First-principles data

crystal  space group  case  theory  calculated band gap [eV]
SnGe  P-3m1  (10-10) surface, 11.1 Å film, hydrogen-capped  DFT-PBE  0.00